Computed values

Calculations on a neutral S-on-Tl antisite (6-fold site) in Pd3Tl2S2 (space group R-3m) (28-atom cell) with LDA yield a density of electronic states g(E) within roughly 0.4 eV on either side of the Fermi level of 0.558 states/eV per atom.
With LDA, we obtain for a neutral Ge vacancy (V_Ge) (5-fold site) in Zn4AgCa2Ge3 (space group P-4m2) (30-atom cell) a density of electronic states g(E) within roughly 0.4 eV on either side of the Fermi level of 0.271 states/eV per atom.
With r²SCAN, we obtain for a neutral native Ir interstitial (Ir_i) in Ga4AgIr3La2 (space group P-4m2) (30-atom cell) a density of electronic states g(E) within roughly 0.4 eV on either side of the Fermi level of 0.547 states/eV per atom.
Calculations on CuBSe2 (space group C2/m) with r²SCAN yield a density of electronic states g(E) within roughly 0.4 eV on either side of the Fermi level of 0.199 states/eV per atom.
With PBEsol, we obtain for a neutral Ge vacancy (site 2 of 9) in Sn3Ge9Si2 (space group P1) (28-atom cell) a density of electronic states g(E) within roughly 0.4 eV on either side of the Fermi level of 0.225 states/eV per atom.
With HSE12s, we obtain for AlRh3Ca2 (space group R-3m) a density of electronic states g(E) within roughly 0.4 eV on either side of the Fermi level of 0.381 states/eV per atom.
Calculations on AlBa4 (space group I4/m) with r2SCAN+SOC yield a density of electronic states g(E) within roughly 0.4 eV on either side of the Fermi level of 1.006 states/eV per atom.
Calculations on SnRh2Cr (space group I4/mmm) with r2SCAN-L yield a density of electronic states g(E) within roughly 0.4 eV on either side of the Fermi level of 0.552 states/eV per atom and a largest local magnetic moment (spin contribution) of 3.008 μB.
With r²SCAN, we obtain for substitutional Ba on the Sr site (Ba_Sr) (site 1 of 2) in Sn3Sr (space group R-3m) (1 in 8) (remark: doubtful: the cells may differ in a second way, such as a distortion that only some of them made, so their differences needn't come from the stated change) a density of electronic states g(E) within roughly 0.4 eV on either side of the Fermi level of 0.387 states/eV per atom.
Calculations on Br substituting for As (6-fold site) in WAs2 (space group C2/m) (12.5% Br) with rVV10 yield a density of electronic states g(E) within roughly 0.4 eV on either side of the Fermi level of 0.473 states/eV per atom.
With PBEsol, we obtain for a neutral Ge antisite on the Al site (Ge_Al) (next to 11 Al and 1 Ge) in Al8Ge (space group I4/mmm) (27-atom cell) (remark: doubtful) a density of electronic states g(E) within roughly 0.4 eV on either side of the Fermi level of 0.436 states/eV per atom.
Calculations on Al8Ni3CoRu4 (space group I4/mmm) with r²SCAN yield a density of electronic states g(E) within roughly 0.4 eV on either side of the Fermi level of 0.227 states/eV per atom and a mixing energy relative to RuCoAl2 and RuNiAl2 in the P4/mmm structure of -9.268 meV per atom.